| formula | symmetry | case | theory | remark | result | measured |
|---|---|---|---|---|---|---|
| Ti5Sn4 | P63/mcm | neutral Sn vacancy (9-fold site), 36-atom cell | HISS | - | electronic density of states near the Fermi level (within about 0.4 eV) 0.583 states/eV per atom | - |
| B4 Ir5 La2 | Fmmm, No. 69 | Ag<sub>Ir</sub> (site 2 of 3), 1 out of 15 | DFT (PBEsol) | - | substitution energy E<sub>sub</sub> 2.64 eV | - |
| Al6 Co1 Ni2 Ru3 | Amm2, No. 38 | Au<sub>Ru</sub> (next to 8 Al, 2 Co, 1 Ni and 3 Ru), 1 out of 6 | r²SCAN+SOC | - | electronic density of states near the Fermi level (within about 0.4 eV) 0.345 states/eV per atom | - |
| Co1 Sn4(110) slab | I4<sub>1</sub>/acd, No. 142 | 4.3-Å-thick slab | HSE12 | - | computed electronic band gap 0.00 eV | - |
| Bi1 In1 Pd2 Zr2 | I-42d, No. 122 | - | PET-OMAD-S (machine-learned potential) | - | formation enthalpy -0.62 eV per atom | - |
| Ga1 Ir1 V1 | - | (10-10) thin film, around 12 Å in thickness, indices relative to the ordered structure's axes | hybrid DFT (HSE06) | - | computed electronic band gap 0.00 eV | - |
| Ti3VO8 | Immm | neutral O interstitial, 36-atom cell | PBEsol+DMFT | - | maximum dynamically screened moment of a d shell in the paramagnetic state 0.931 Bohr magnetons; largest instantaneous d-shell moment m<sub>inst</sub> 1.609 Bohr magnetons | - |
| As4 Ca2 Co1 Ni3 | C222, No. 21 | Mn<sub>Ni</sub> (4-fold site), 1 out of 9 | PBEsol+DMFT | - | maximum dynamically screened moment of a d shell in the paramagnetic state 3.389 Bohr magnetons; largest instantaneous d-shell moment m<sub>inst</sub> 3.575 Bohr magnetons | - |
| As1 Cl1 Sr2(11-20) slab | R-3m, No. 166 | 6.7-Å-thick slab | hybrid DFT (HSE06) | - | average nearest-neighbour interatomic distance 3.005 Å; vertical distance between the film's topmost and bottommost nuclei 4.667 Å; shortest interatomic distance 2.969 Å | - |
| As5 Ba6 H6 Mg6 P1 | P31m, No. 157 | - | hybrid DFT (HSE06) | - | computed electronic band gap 2.50 eV | - |
| Cu2 Mg1 Sc1(10-10) slab | P6<sub>3</sub>/mmc, No. 194 | 7.6-Å-thick slab | hybrid DFT (HSE06) | - | work function Φ 3.68 eV | - |
| Al1 Cu2 | Cmcm, No. 63 | - | mBEEF | doubtful: it includes the strain energy of another functional's geometry | formation enthalpy -0.29 eV per atom | Al1 Cu2 (phase not stated): formation enthalpy -16.5 kcal/mol (298 K) |
| Nb1 S4 W1 | Cm, No. 8 | - | r²SCAN+rVV10 | - | electronic density of states near the Fermi level (within about 0.2 eV) 0.410 states/eV per atom | - |
| MnPdNi4 | F-43m | neutral Ni-on-Pd antisite, 24-atom cell | PBEsol+DMFT | - | maximum dynamically screened moment of a d shell in the paramagnetic state 3.842 Bohr magnetons; largest instantaneous d-shell moment m<sub>inst</sub> 3.952 Bohr magnetons | - |
| Ag1 Fe2 Pd8 | - | (100) thin film, thickness t ≈ 13 Å (ordered-cell indices), Ru substitution at the outermost Fe sites | hybrid DFT (HSE06) | - | electronic density of states near the Fermi level (within about 0.2 eV) 0.371 states/eV per atom; spin polarisation near the Fermi level -38.39 %; largest local spin magnetic moment μ<sub>spin</sub> 3.791 Bohr magnetons | - |
| Br4 Cd2 Cl4 K1 Rb3 | Amm2, No. 38 | - | MS1 | doubtful | m<sub>h</sub>* (harmonic average over directions) 4.301 m_e | - |
| Y2 Zn3 Zr1(10-10) slab | P-3m1, No. 164 | 4.2-Å-thick slab | AM05 | - | work function Φ 2.20 eV | - |
| In(0001) slab | P6<sub>3</sub>/m, No. 176 | 9.8-Å-thick slab | hybrid DFT (HSE06) | - | electronic density of states near the Fermi level (within about 0.2 eV) 0.504 states/eV per atom | - |
| Br1 Eu2 H3(11-20) slab | P-3m1, No. 164 | 5.9-Å-thick slab | SevenNet-l3i5+D3(BJ) (machine-learned potential) | - | surface formation energy 0.65 J m-2 | - |
| La1 O2 | C2/m, No. 12 | - | hybrid DFT (HSE06) | - | computed lowest direct band-gap energy E<sub>dir</sub> 5.396 eV | - |
| Au2 Ga1 Zr1(110) slab | Fm-3m, No. 225 | 11.6-Å-thick slab | DFT (r2SCAN) | - | average nearest-neighbour interatomic distance 2.791 Å; vertical distance between the film's topmost and bottommost nuclei 9.928 Å; shortest interatomic distance 2.687 Å | - |
| SrMg2SnSi | I4mm | (100) surface, 6.9 Å film | hybrid DFT (HSE06) | - | electronic density of states near the Fermi level (within about 0.2 eV) 0.410 states/eV per atom | - |
| B2 C1 S3 Zr6 | C2/m, No. 12 | - | DFT (PBEsol) | without LO-TO splitting | highest optical phonon frequency at Γ 570 cm-1 | - |
| Ga5 In1 P6 | P2, No. 3 | Va<sub>Ga</sub><sup>×</sup> (site 1 of 3), 24-atom simulation cell, with respect to the elemental phases | DFT (PBEsol) | - | energy of formation 4.13 eV | - |
| RhTeBr | P3m1 | sheet, 4 layers | DFT-LDA | - | computed electronic band gap 0.00 eV | - |
| Ca2 Pt3 Si4 Ti1 | P-4m2, No. 115 | - | AM05 | - | electronic density of states near the Fermi level (within about 0.4 eV) 0.483 states/eV per atom | - |
| Au1 Pd1 Sb2(10-10) slab | P-3m1, No. 164 | 11.1-Å-thick slab | DFT (r2SCAN) | - | work function Φ 4.64 eV | - |
| Zr3Ti2S10 | C2/m | sheet, 2 layers | rVV10 | - | m<sub>h</sub>* (harmonic average over directions) 0.241 m_e | - |
| Ag1 Bi1 Yb1 | P6<sub>3</sub>mc, No. 186 | Pb<sub>Bi</sub>, 1 out of 12 | MS-PBEl | doubtful | electronic density of states near the Fermi level (within about 0.4 eV) 0.116 states/eV per atom | - |
| As1 Nb1 P2 Ta2 | Amm2, No. 38 | - | DFT (r2SCAN) | - | formation enthalpy -0.93 eV per atom | - |
| Mg2 Rh1 | C2/m, No. 12 | - | PBEsol+DMFT | - | maximum dynamically screened moment of a d shell in the paramagnetic state 0.008 Bohr magnetons; largest instantaneous d-shell moment m<sub>inst</sub> 0.928 Bohr magnetons; quasiparticle mass enhancement 1.040 | - |
| Nb1 Rb3 S1 Se1 Te2 | Cm, No. 8 | - | optB88-vdW | - | average volume per atom 38.9 Å3/atom | - |